Calculated properties

Formula	Symmetry	System	expt.	Theory	Static relative permittivity
K2MgGeSe4	I-42m, #121	+2.4% biaxial strain in the (110) plane	-	PBEsol	9.2
K2AcScSe4	P2/m, #10	on the lattice of K2AcYSe4	-	r2SCAN	25.0
V2O5	Fdd2, #43	-	V2O5 (Pmmn): static permittivity = 13.84	r2SCAN	5.7
Rb2BaCd2O4	C2/m, #12	-	-	PBEsol	11.6